ordered Mg0.75Cd0.25Te (P-4m2), Ag_i; r²SCAN+rVV10; partial atomic volume of a single added Ag atom: 13.4 Å³; change in total magnetization of the cell upon insertion of one Ag atom: 0.00 μ_B
IrN2 (iridium dinitride) (P2_1/c), Ag_i; r²SCAN; partial atomic volume of a single added Ag atom: 23.1 Å³; change in total magnetization of the cell upon insertion of one Ag atom: 0.85 μ_B
β-gallium sesquiselenide, Ag_i; r²SCAN; partial atomic volume of a single added Ag atom: 36.7 Å³; change in total magnetization of the cell upon insertion of one Ag atom: 0.00 μ_B
perovskite gadolinium orthogallate, Ag_i; r²SCAN; partial atomic volume of a single added Ag atom: 32.0 Å³; change in total magnetization of the cell upon insertion of one Ag atom: 1 μ_B